[transition-state theory on optB88-vdW//r2SCAN+rVV10] pristine W(110), reaction [C2H3O2]* + Hf(NO3)4 → NO3* + [C2H3O2]Hf(NO3)3* at a full inhibitor layer of acetic acid (bound by AcOH → C2H3O2* + ½ H2; 7.4 per nm²), cell footprint 1.48 nm², gas pressure set to 10 Pa (remark: not checked against measurements; from a constrained structure, not a true saddle; the adsorbed precursor is ionized, so this holds only at about one per cell; the final products' energy is unknown; with estimated vibrations): log₁₀ of the net reaction rate per surface site (s⁻¹) at 150 °C, side reactions ignored = -42.9, log₁₀ of the net reaction rate per surface site (s⁻¹) at 250 °C, side reactions ignored = -35.2, log₁₀ of the net reaction rate per surface site (s⁻¹) at 350 °C, side reactions ignored = -30.0
[transition-state theory on r2SCAN+rVV10] dried amorphous SiO2 surface exposing strained Si sites (free OH density 1.4 nm⁻²), reaction RuO4 → RuO3* + O* (opening one of the surface's Si-O bonds), cell footprint 1.45 nm², gas pressure set to 10 Pa (remark: this method missed its lab check on sticking probabilities; a higher saddle may lie on the way; an unconfirmed saddle; one patch of a glass that a learned potential made; the product can fall back, so it assumes a further step that takes 1 s; the slab has a lower form; with estimated vibrations): log₁₀ of the net reaction rate per surface site (s⁻¹) at 150 °C, side reactions ignored = -4.6, log₁₀ of the net reaction rate per surface site (s⁻¹) at 250 °C, side reactions ignored = -6.2, log₁₀ of the net reaction rate per surface site (s⁻¹) at 350 °C, side reactions ignored = -7.3, log₁₀ of the net reaction rate per surface site (s⁻¹) at 450 °C, side reactions ignored = -8.1